| Formula | Space group | System | Method | Remark | Result |
|---|---|---|---|---|---|
| ordered Ga0.8Al0.2P | Imm2, #44 | - | HSE06@PBE | - | calculated minimum direct band gap 2.427 eV |
| VRuNb2O8 | Immm | - | optB88-vdW | doubtful | electronic DOS in a window of about ±0.4 eV centered on the Fermi energy 0.498 states/eV per atom; spin polarization near the Fermi level 56.88 %; largest atomic spin magnetic moment 1.170 μ_B |
| ordered Mg0.75Zn0.25O | Pm-3m, #221 | neutral Mg monovacancy, relative to the pure elements, supercell of 32 atoms | DFT-PBE | doubtful | defect formation energy 7.3 eV |
| ordered Si0.5Sn0.5 | R-3m, #166 | neutral Sn monovacancy (next to 3 Si and 1 Sn), 32-atom supercell, Si-rich conditions | LAK | doubtful: it includes the strain energy of another functional's geometry | defect formation energy 3.7 eV |